Computed values

| formula | space group | case | functional | E_strain [meV atom⁻¹] | mean in-plane stress σ∥ (positive = tensile) [GPa] |
|---|---|---|---|---|---|
| ordered Mo0.5W0.5O3 | P4mm, #99 | +2.25% biaxial strain in the (001) plane, other dimensions held | PET-MAD-S 1.6 (machine-learned potential) | 18.93 | 9.296 |